1. amorphous SiOCN network in which 11% of the atoms are hydrogen (simulation cell Si₄₀O₄₀N₁₈C₁₀H₁₄), one CO2 molecule, at one cell's bottleneck, in a ring of 8 Si, 1 C, 2 N and 5 O atoms, centred 2.17 Å from the nearest atom of the undisturbed glass, closest contact C to H 2.35 Å: transition-state theory on r2SCAN+rVV10 (remark: not checked against measurements; the glass is a bond-switching model; for the intact gas, which may also react with the glass; uncertain by an order of magnitude or more; a real film may be far more permeable) decimal logarithm of the permeability P (mol m⁻¹ s⁻¹ Pa⁻¹) of that simulation cell in the dilute-gas limit at 200 °C -15.7, decimal logarithm of the permeability P (mol m⁻¹ s⁻¹ Pa⁻¹) of that simulation cell in the dilute-gas limit at 400 °C -15.7
2. SiO₂ in a low-density amorphous state, one CO2 molecule, in the ring of 9 Si and 9 O forming one cell's limiting constriction, whose centre lies 2.34 Å from the nearest atom of the undistorted network, shortest contact 2.56 Å for C···O: transition-state theory on r2SCAN+rVV10 (remark: not checked against measurements; the glass is a bond-switching model; may hold only below about 10^4 Pa; uncertain by an order of magnitude or more; a real film may be far more permeable) decimal logarithm of the permeability P (mol m⁻¹ s⁻¹ Pa⁻¹) of that simulation cell in the dilute-gas limit at 25 °C -22.3
3. SiN:H (amorphous, H content 20 at.%, model Si₄₄N₆₂H₂₆), one NH3 molecule, diffusion bottleneck in a single cell, Si7N7 ring, centred 1.45 Å from the closest atom of the pristine glass, closest contact H···H at 1.67 Å: transition-state theory on r2SCAN+rVV10 (remark: not checked against measurements; the glass is a bond-switching model; bonds of the glass change; may hold only below about 10^0 Pa; for the intact gas, which may also react with the glass; a lower path may be missing; uncertain by an order of magnitude or more; a real film may be far more permeable) decimal logarithm of the permeability P (mol m⁻¹ s⁻¹ Pa⁻¹) of that simulation cell in the dilute-gas limit at 25 °C -61.6
4. organosilicate glass (SiCOH) with 25% of its bridges as Si-CH₂-Si (Si₃₂C₁₆O₄₈H₃₂ model), one HCl molecule: transition-state theory on r2SCAN on r2SCAN+rVV10 geometries (remark: not checked against measurements; the glass is a bond-switching model; may hold only below about 10^4 Pa; uncertain by an order of magnitude or more; a real film may be far more permeable; in some cells the top is approximate, as no saddle converged, or what the saddle joins is unconfirmed, or the barrier is only a lower bound for its path, or a lower path may be missing) log10 P (P in mol m⁻¹ s⁻¹ Pa⁻¹, dilute gas, 25 °C, median of 5 cells) -31.2
5. amorphous Si₃₆O₇₅H₆ cell representing SiO₂ with one OH per six silicon atoms, one H2O molecule: transition-state theory on rev-vdW-DF2 on r2SCAN+rVV10 geometries (remark: not checked against measurements; the glass is a bond-switching model; uncertain by an order of magnitude or more; a real film may be far more permeable; in some cells a lower path may be missing) log10 P (P in mol m⁻¹ s⁻¹ Pa⁻¹, dilute gas, 200 °C, median of 5 cells) -19.6, log10 P (P in mol m⁻¹ s⁻¹ Pa⁻¹, dilute gas, 400 °C, median of 5 cells) -18.4
6. non-crystalline Si₄O₅N₂, one HF molecule, at the bottleneck of one simulation cell, within a ring of 8 Si, 3 N and 5 O, centered 1.91 Å from the nearest atom of the unperturbed glass, shortest contact H···O 1.80 Å: transition-state theory on r2SCAN+rVV10 (remark: not checked against measurements; a learned potential made the glass; for the intact gas, which may also react with the glass; uncertain by an order of magnitude or more; a real film may be far more permeable) decimal logarithm of the permeability P (mol m⁻¹ s⁻¹ Pa⁻¹) of that simulation cell in the dilute-gas limit at 200 °C -21.8, decimal logarithm of the permeability P (mol m⁻¹ s⁻¹ Pa⁻¹) of that simulation cell in the dilute-gas limit at 400 °C -19.8, decimal logarithm of the permeability P (mol m⁻¹ s⁻¹ Pa⁻¹) of that simulation cell in the dilute-gas limit at 900 °C -17.7
7. hydrogen-free silicon oxycarbide glass with 9 atomic percent carbon (simulated as Si₄₂C₁₀O₆₄), one Ar atom: transition-state theory on PBE0-D3(BJ) on r2SCAN+rVV10 geometries (remark: not checked against measurements; the glass is a bond-switching model; uncertain by an order of magnitude or more; a real film may be far more permeable; in some cells the top is approximate, as no saddle converged) log10 P (P in mol m⁻¹ s⁻¹ Pa⁻¹, dilute gas, 200 °C, median of 5 cells) -23.9, log10 P (P in mol m⁻¹ s⁻¹ Pa⁻¹, dilute gas, 400 °C, median of 5 cells) -21.0, log10 P (P in mol m⁻¹ s⁻¹ Pa⁻¹, dilute gas, 900 °C, median of 5 cells) -18.0
8. a-SiCN:H with 21 at.% H (modeled as Si₄₆N₃₂C₂₆H₂₈), one Xe atom: transition-state theory on r2SCAN+rVV10 (remark: not checked against measurements; the glass is a bond-switching model; uncertain by an order of magnitude or more; a real film may be far more permeable; in some cells counted from a lower form of the glass, or the gas only turns or shifts at the saddle) log10 P (P in mol m⁻¹ s⁻¹ Pa⁻¹, dilute gas, 25 °C, median of 5 cells) -90.8, log10 P (P in mol m⁻¹ s⁻¹ Pa⁻¹, dilute gas, 200 °C, median of 5 cells) -62.6, log10 P (P in mol m⁻¹ s⁻¹ Pa⁻¹, dilute gas, 400 °C, median of 5 cells) -48.3